Computed values

interfacial Ge dangling bond (Si₂Ge back-bonds) at SiO<sub>2</sub> on unstrained Si<sub>0.5</sub>Ge<sub>0.5</sub>(001), 1.4 Å into the Si0.5Ge0.5 from interface 1, total charge 0, reaction: Ge-H + H2O → Ge-OH + H2 by HISS + transition-state theory with a kT/h prefactor (remark: one path at one site in one model; not checked against measurements) → log10(k<sub>f</sub>/s⁻¹) with zero-point energy correction at 125 °C -9.4, log10(k<sub>f</sub>/s⁻¹) with zero-point energy correction at 400 °C 0.0, zero-point-corrected log10 of the reverse reaction rate in s⁻¹ at 125 °C -4.3, zero-point-corrected log10 of the reverse reaction rate in s⁻¹ at 400 °C 2.9